Calculated properties

rhombohedral CuLaC2O6 [R-3, No. 148] by SevenNet-0 (machine-learned potential) → elastic constant C11 54.60 GPa, elastic constant C12 135.9 GPa, elastic constant C13 49.51 GPa, elastic constant C33 74.56 GPa, elastic constant C44 -17.62 GPa
tetragonal CoRuV4 [P4/mmm, No. 123] by SevenNet-0 (machine-learned potential) → elastic constant C11 162.1 GPa, elastic constant C12 174.2 GPa, elastic constant C13 133.8 GPa, elastic constant C33 186.2 GPa, elastic constant C44 -14.73 GPa
rhombohedral AuRuC2O6 [R-3, No. 148] by MACE-MPA-0 (machine-learned potential) (remark: doubtful: it relaxed to a cell whose proportions differ from the given one's by over 8%) → elastic constant C11 166.3 GPa, elastic constant C12 85.16 GPa, elastic constant C13 67.70 GPa, elastic constant C33 77.05 GPa, elastic constant C44 -2.28 GPa
HfGeO4 [P-4m2] by PBE (remark: doubtful: the cell is unstable against strain in DFT) → elastic constant C11 238.9 GPa, elastic constant C12 259.6 GPa, elastic constant C13 72.80 GPa, elastic constant C33 178.9 GPa, elastic constant C44 -662.8 GPa
rhombohedral W3Ta4 [R3m, No. 160] by PET-OMat-S (machine-learned potential) → elastic constant C11 239.6 GPa, elastic constant C12 213.9 GPa, elastic constant C13 162.3 GPa, elastic constant C33 313.9 GPa, elastic constant C44 -24.70 GPa
rhombohedral In2O3 [R-3m, No. 166] by PET-OMAD-S (machine-learned potential) → elastic constant C11 173.2 GPa, elastic constant C12 145.5 GPa, elastic constant C13 -0.34 GPa, elastic constant C33 7.52 GPa, elastic constant C44 -5.70 GPa
cubic Cs2CuScI6 [Fm-3m, No. 225] by PET-MAD-S 1.6 (machine-learned potential) (remark: doubtful: the cell is unstable against strain in DFT) → elastic constant C11 20.32 GPa, elastic constant C12 23.90 GPa, elastic constant C44 13.91 GPa
tetragonal NbZr2SiO8 [I-4, No. 82] by SevenNet-0 (machine-learned potential) → elastic constant C11 189.4 GPa, elastic constant C12 273.5 GPa, elastic constant C13 118.8 GPa, elastic constant C33 263.4 GPa, elastic constant C44 3.13 GPa
CuAuNiGa [F-43m] by SevenNet-l3i5 (machine-learned potential) → elastic constant C11 144.3 GPa, elastic constant C12 160.8 GPa, elastic constant C44 36.79 GPa
tetragonal TaNb2P3 [I4/mmm, No. 139] by PET-MAD-S 1.6 (machine-learned potential) → elastic constant C11 249.3 GPa, elastic constant C12 157.2 GPa, elastic constant C13 96.58 GPa, elastic constant C33 180.7 GPa, elastic constant C44 -62.56 GPa
cubic CuZnH3 [Pm-3m, No. 221] by PBE (remark: doubtful: the cell is unstable against strain in DFT) → elastic constant C11 69.99 GPa, elastic constant C12 84.04 GPa, elastic constant C44 -39.87 GPa
tetragonal AgAuMn2As2 [P-4m2, No. 115] by SevenNet-l3i5 (machine-learned potential) → elastic constant C11 99.22 GPa, elastic constant C12 125.3 GPa, elastic constant C13 67.37 GPa, elastic constant C33 82.64 GPa, elastic constant C44 2.02 GPa
SrPbP [P-6m2] by PET-OMat-S (machine-learned potential) → elastic constant C11 67.34 GPa, elastic constant C12 87.71 GPa, elastic constant C13 4.78 GPa, elastic constant C33 64.00 GPa, elastic constant C44 16.34 GPa
trigonal GdLaO3 [P3m1, No. 156] by MACE-MPA-0 (machine-learned potential) → elastic constant C11 194.2 GPa, elastic constant C12 127.8 GPa, elastic constant C13 78.95 GPa, elastic constant C33 145.5 GPa, elastic constant C44 52.37 GPa
trigonal LaScO3 [P3m1, No. 156] by MACE-MPA-0 (machine-learned potential) → elastic constant C11 152.1 GPa, elastic constant C12 132.8 GPa, elastic constant C13 61.96 GPa, elastic constant C33 117.4 GPa, elastic constant C44 45.21 GPa
rhombohedral Li4Pd2AgAl [R-3m, No. 166] by MACE-MPA-0 (machine-learned potential) → elastic constant C11 101.2 GPa, elastic constant C12 52.56 GPa, elastic constant C13 26.35 GPa, elastic constant C33 111.6 GPa, elastic constant C44 11.68 GPa
rhombohedral TaMoN2 [R-3m, No. 166] by PET-OMat-S (machine-learned potential) (remark: doubtful: it relaxed to a cell whose proportions differ from the given one's by over 8%) → elastic constant C11 372.3 GPa, elastic constant C12 347.0 GPa, elastic constant C13 238.5 GPa, elastic constant C33 329.2 GPa, elastic constant C44 157.4 GPa
cubic PdAl2 [Fm-3m, No. 225] by EAM (force field) → elastic constant C11 65.15 GPa, elastic constant C12 82.07 GPa, elastic constant C44 -43.91 GPa
tetragonal ZnPb3O4 [I4mm, No. 107] by MACE-MPA-0+D3(BJ) (machine-learned potential) → elastic constant C11 141.7 GPa, elastic constant C12 18.38 GPa, elastic constant C13 24.80 GPa, elastic constant C33 30.29 GPa, elastic constant C44 14.61 GPa
rhombohedral MgSeO [R3, No. 146] by MACE-MPA-0 (machine-learned potential) → elastic constant C11 64.88 GPa, elastic constant C12 69.83 GPa, elastic constant C13 43.89 GPa, elastic constant C33 85.29 GPa, elastic constant C44 24.49 GPa
Cu2Se [Pn-3m] by LDA → elastic constant C11 64.72 GPa, elastic constant C12 64.90 GPa, elastic constant C44 -1.97 GPa
VPd2Pb [Fm-3m] by PET-OMat-S (machine-learned potential) (remark: not the ground state) → elastic constant C11 103.0 GPa, elastic constant C12 124.8 GPa, elastic constant C44 44.79 GPa
cubic CrHfF6 [Fm-3m, No. 225] by SevenNet-l3i5 (machine-learned potential) → elastic constant C11 -95.97 GPa, elastic constant C12 143.8 GPa, elastic constant C44 7.56 GPa
cubic CuAl [Pm-3m, No. 221] by PBE (remark: doubtful: the cell is unstable against strain in DFT) → elastic constant C11 96.40 GPa, elastic constant C12 122.6 GPa, elastic constant C44 42.27 GPa
Ba2PbP2 [P-4m2] by MACE-MPA-0 (machine-learned potential) (remark: doubtful: the cell is unstable against strain in DFT) → elastic constant C11 67.48 GPa, elastic constant C12 31.51 GPa, elastic constant C13 35.28 GPa, elastic constant C33 62.88 GPa, elastic constant C44 -18.91 GPa
Ga4Sn3Ge [I-42m] by PET-OMAD-S (machine-learned potential) → elastic constant C11 84.48 GPa, elastic constant C12 51.46 GPa, elastic constant C13 38.72 GPa, elastic constant C33 93.18 GPa, elastic constant C44 3.27 GPa
cubic CsNaSe [F-43m, No. 216] by r2SCAN (remark: doubtful: the cell is unstable against strain in DFT) → elastic constant C11 32.04 GPa, elastic constant C12 11.41 GPa, elastic constant C44 -5.34 GPa
hexagonal La2ZrN2S2 [P-6m2, No. 187] by SevenNet-l3i5 (machine-learned potential) → elastic constant C11 174.1 GPa, elastic constant C12 108.3 GPa, elastic constant C13 54.03 GPa, elastic constant C33 250.8 GPa, elastic constant C44 -11.64 GPa
cubic SnMg [Fm-3m, No. 225] by optB86b-vdW (remark: doubtful: the cell is unstable against strain in DFT) → elastic constant C11 93.49 GPa, elastic constant C12 13.39 GPa, elastic constant C44 -14.47 GPa
CsCl-type SbIn by MACE-MPA-0 (machine-learned potential) → elastic constant C11 33.06 GPa, elastic constant C12 47.61 GPa, elastic constant C44 6.67 GPa
beta-Sn3N4 by WC (remark: doubtful) → elastic constant C11 6.37 GPa, elastic constant C12 247.4 GPa, elastic constant C13 70.54 GPa, elastic constant C33 245.2 GPa, elastic constant C44 36.48 GPa
cubic Ti4GeC3 [P-43m, No. 215] by PET-OMAD-S (machine-learned potential) → elastic constant C11 163.8 GPa, elastic constant C12 114.9 GPa, elastic constant C44 -44.41 GPa